DFT results

Formula  Space group  System  Theory  Remark  Result
Si on Ta's site in amorphous TaB2  -  mean over sites  PBEsol on r2SCAN geometries  not checked against measurements; a learned potential made the glass; only 2 sites gave a value; sites were chosen for an easy hop of the host's atom  activation energy of the vacancy hop relative to that of Ta itself (difference in barriers minus vacancy binding) -1.96 eV
cluster of 3 iron atoms on the ruthenium (0001) surface with a quarter monolayer of oxygen ordered (2×2) in hcp hollow sites  -  putative ground state, reactive adsorption included  RPBE  the same calculation in r2SCAN+rVV10 missed its lab check; it reacts with the surface, and a lower structure may well be missing  average adatom–adatom binding energy per atom of the cluster, isolated-adatom reference (positive = attractive) 0.99 eV; E/atom above the bulk metal 0.33 eV; energy released per atom on forming the adsorbed cluster from free gas-phase atoms (positive if exothermic) 3.94 eV
hexagonal 2H-MoS2 (P63/mmc) with S sites 2.08% occupied by I (7.7×10²⁰ dopants/cm³)  -  layered bulk, periodic dopants (q = 0), undoped r2SCAN+rVV10 cell, w/o SOC  r2SCAN on r2SCAN+rVV10 geometries  not checked against measurements; its carriers are neither clearly free nor bound  VBM shift upon doping, with host-core alignment -0.012 eV; Bloch spectral weight of the VB edge 98 %; I contribution to the valence band maximum 0.2 %; minority-spin VBM minus majority-spin VBM 0.017 eV; EC(doped) − EC(undoped) with the host cores aligned -0.088 eV; band-unfolding weight of the CBM state 88 %
homogeneous gas-phase protolytic reaction between Ta(NH2)Cl4 and NH3 producing Ta(NH2)2Cl3 and HCl  -  -  r2SCAN-D4//ωB97X-D3(BJ)  the same calculation in ωB97M-V missed its lab check on activation energies; the saddle lies below the separated products  enthalpy of the singlet transition state relative to the separated reactants at 298 K 42.2 kJ mol⁻¹
amorphous gallium-zinc oxide (5:1 Ga:Zn)  -  Ga atom (bonded to 4 O; 3.59 Å from the defect) at an O vacancy holding one H (charge -1; as H on metal; the missing O was bonded to 3 Ga and 1 Zn; nearest metals Ga at 1.6 Å, Ga at 1.7 Å, Ga at 2.3 Å, Zn at 2.6 Å and Ga at 3.4 Å)  r²SCAN  such values missed their lab check; a learned potential made the glass; metals trap two of the electrons  ⁷¹Ga quadrupolar coupling constant C_Q 31.1 MHz; asymmetry parameter of the nuclear quadrupole interaction 0.11
scission of surface-bound CCCHCHCHCO into surface-bound CHCHCHCC and CO on Ir(100)  -  -  RPBE//rev-vdW-DF2  not checked against measurements  reaction energy for separately adsorbed reactants and products -1.36 eV
clean monoclinic HfO2(001) slab  -  Si atom (in F3Si; bonded to 3 F, and to O of the surface) of reacted SiF4 (split into F3Si (on Hf and O) and F (on Hf)), at a coverage of 0.95/nm²  PBEsol ΔSCF on r2SCAN+rVV10 geometries  not checked against measurements; the surface is metastable, as it has a lower form; other products may be lower  Si 2p3/2 core-level shift with respect to Si bound to 4 F atoms in gaseous SiF4 -1.56 eV
reaction MoO2(acac)2* → MoO2(acac)* + acac* on Mo(110) precovered with 14.3 Al per nm²  -  1.75 nm² cell, acac: acetylacetonate  harmonic transition-state theory on r2SCAN+rVV10//rev-vdW-DF2  the same calculation in rev-vdW-DF2 missed its lab check on clean surfaces' barriers; the barrier may be too high, as the path starts above the reactants' lowest state; a lower path, on which other bonds change too, may exist; only an estimate, as no saddle converged; may be too fast, as any rise to the separated fragments isn't counted; further bonds break past the saddle  log10(k1/s⁻¹), forward step, T = 200 °C -5.2; log10(k1/s⁻¹), forward step, T = 300 °C -1.8; log10(k1/s⁻¹), forward step, T = 400 °C 0.5; log10 of the fraction of gas-phase collisions with the surface that lead to reaction at 300 °C 0.0
O-site N near the boundary between SiO2 and polar-face 4H-SiC  -  0.9 Å into the amorphous SiO2 from interface 1, the Si face (0001) of 4H-SiC against SiO2, site bonded to 2 Si  r²SCAN  one site in one model; its rebonding leaves an atom further out short of a bond; the same calculation in HSE06 missed its lab check  defect effective U parameter centered on charge state 0 1.26 eV
amorphous SiOₓ with x = 1.75 (modelled as Si40O70)  -  one He atom, at one cell's lowest site, centred 3.09 Å from the nearest atom of the undisturbed glass, closest contact He to O 3.10 Å  r2SCAN+rVV10  not checked against measurements; the glass is a bond-switching model  E_sol (vs. free gas, < 0 if bound) -0.04 eV; zero-point correction to the dissolution energy 0.01 eV
bare tetragonal SrTiO3(001), SrO-ended  -  ordered monolayer of the carboxylic acid C7H6O2 (R-COOH → RCOO* + H*, R = phenyl, H* on a surface anion)  r2SCAN+rVV10 on rev-vdW-DF2 geometries  this kind of calculation missed its lab check  surface coverage that minimizes the energy per molecule (out of 2.2, 3.3 and 4.95) 2.20 molecules/nm²
S at the transition state for diffusion into the ferromagnetic Ni(100) surface  -  1.8 S atoms/nm², between the most stable surface site and the most stable site 2.15–4.3 Å below the surface  rev-vdW-DF2  rough, as the saddle is mainly a motion of other atoms; the saddle leads to a state with a displaced host atom  ν⊥(S) (lower of two modes perpendicular to the path, fixed host) 277 cm^-1; wavenumber ν̃ of the higher of two localised S modes across the path in a static lattice 403 cm^-1
the aqueous oxidation of the Si-Si bond of SiF3-SiH3 (a cluster model of silicon) by H2O2 with NH3  -  3 further explicit waters, etchant at 1 mol/L, its parts already together, an alternative to the lowest path found, multistep oxidation  ωB97M-V/SMD//B3LYP-D4  this method missed its lab check  ΔG‡ at 25 °C (maximum rise in G from the reactants or any prior minimum) 37.7 kJ mol⁻¹
amorphous oxide with a metal composition of In:Ga:Zn = 2:1:3  -  Zn atom (bonded to 4 O at 1.87 to 2.04 Å) (the lower in coupling of 2 such), pristine structure from quench run 7  HSE06 on r2SCAN geometries  such values missed their lab check; a learned potential made the glass  C_Q(⁶⁷Zn) -28.6 MHz
Cu (copper)  Fm-3m  ordered alloy with Pt substituting for 1 of 16 Cu atoms, neutral Cu15Pt cell with Im-3m symmetry, [110] tension, lateral contraction and shears free to relax  RPBE  -  tensile stress (true) at 10% extension 4.17 GPa
amorphous oxide with a metal composition of In:Ga:Zn = 2:3:1  -  O atom (neighbours Ga at 1.87 Å (which has 4 O), Zn at 2.06 Å (5 O), In at 2.15 Å (4 O), Zn at 2.34 Å (3 O); 2.36 Å from the defect) at an O vacancy with one H 2.9 Å away (charge -1; as H on metal; the missing O was bonded to 2 In and 2 Ga; the metals nearest to the vacant site are Zn at 0.9 Å, In at 2.2 Å, In at 2.4 Å, Ga at 2.6 Å and Zn at 3.4 Å)  HSE06 on r2SCAN geometries  such values missed their lab check; a learned potential made the glass; metals trap two of the electrons, and in HSE06 such forms are almost never as stable as charge +1  nuclear quadrupole coupling constant C_Q of ¹⁷O 3.92 MHz; asymmetry parameter of the nuclear quadrupole interaction 0.55